First-principles data

Formula  System  Method  Remark  Result
vacancy-compensated Ca-doped Pca2₁ ZrO2, Ca on 6.25% of cation sites and vacancies on 3.12% of O sites  Zr30Ca2O62 SQS (one configuration), (111) film, in-plane strain 0% biaxial, single domain, long axis labelled 1, polarization axis labelled 3 with its sense taken from the fluorite parent  DFT (r2SCAN)  not checked against measurements; the polar phase is strongly distorted  substrate-clamped piezoelectric constant d33,f in the out-of-plane direction 1.70 pm/V
polar orthorhombic (Pca21) Hf0.5Zr0.5O2 with Al on 6.25% of the cation sites and P on 6.25% of the cation sites  cell and ions relaxed to zero stress, single Hf14Zr14Al2P2O64 SQS cell, single-domain state, 1 along the long axis, 3 along P measured from the fluorite phase  DFT (r2SCAN)  not checked against measurements; functionals disagree widely  effective piezoelectric coefficient d33,f of a clamped film along c -4.24 pm/V
vacancy-compensated Lu-doped Pca2₁ HfO2, Lu on 6.25% of cation sites and vacancies on 1.56% of O sites  Hf30Lu2O63 SQS (one configuration), (001) film, in-plane strain -2% biaxial, single domain, long axis labelled 1, polarization axis labelled 3 with its sense taken from the fluorite parent  DFT-LDA  not checked against measurements  substrate-clamped piezoelectric constant d33,f in the out-of-plane direction -1.97 pm/V
O-deficient orthorhombic Pca2_1 Hf0.5Zr0.5O2 with uncompensated vacancies on 3.12% of the O sites  Hf16Zr16O62 SQS (one configuration), (001) film, in-plane strain -2% biaxial, single domain, long axis labelled 1, polarization axis labelled 3 with its sense taken from the fluorite parent  DFT (r2SCAN)  not checked against measurements  substrate-clamped piezoelectric constant d33,f in the out-of-plane direction -2.70 pm/V
vacancy-compensated Sc-doped Pca2₁ HfO2, Sc on 12.5% of cation sites and vacancies on 3.12% of O sites  Hf28Sc4O62 SQS (one configuration), (001) film, in-plane strain 0% biaxial, single domain, long axis labelled 1, polarization axis labelled 3 with its sense taken from the fluorite parent  DFT (PBEsol)  not checked against measurements  substrate-clamped piezoelectric constant d33,f in the out-of-plane direction -2.28 pm/V
polar orthorhombic (Pca21) Hf0.5Zr0.5O2 with La on 6.25% of the cation sites and Ta on 6.25% of the cation sites  (001) film at +2% biaxial strain, one quasi-random Hf14Zr14La2Ta2O64 cell, single domain, axis 1 the long one and 3 along the polarization as counted from fluorite  DFT (r2SCAN)  not checked against measurements  substrate-clamped piezoelectric constant d33,f in the out-of-plane direction -14.55 pm/V
wurtzite GaN with Ca on 16.7% of the cation sites and Zr on 16.7% of the cation sites  (0001) film at -2% biaxial strain, one quasi-random Ga32Ca8Zr8N48 cell, single domain  r²SCAN+rVV10  this method missed its lab check  substrate-clamped piezoelectric constant d33,f in the out-of-plane direction 3.60 pm/V
wurtzite ZnO with Ca on 25% of the cation sites  (0001) film at -2% biaxial strain, one quasi-random Zn36Ca12O48 cell, single domain  DFT-LDA  the same calculation in r2SCAN+rVV10 missed its lab check  substrate-clamped piezoelectric constant d33,f in the out-of-plane direction 7.70 pm/V
polar orthorhombic (Pca21) Hf0.5Zr0.5O2 with Ge on 6.25% of the cation sites and Ce on 6.25% of the cation sites  cell and ions relaxed to zero stress, single Hf14Zr14Ge2Ce2O64 SQS cell, single-domain state, 1 along the long axis, 3 along P measured from the fluorite phase  hybrid DFT (HSE06)  not checked against measurements  effective piezoelectric coefficient d33,f of a clamped film along c -4.73 pm/V
polar orthorhombic (Pca21) HfO2 with La on 12.5% of the cation sites and Mo on 6.25% of the cation sites  cell and ions relaxed to zero stress, single Hf26La4Mo2O64 SQS cell, single-domain state, 1 along the long axis, 3 along P measured from the fluorite phase  DFT-LDA  not checked against measurements  effective piezoelectric coefficient d33,f of a clamped film along c -5.29 pm/V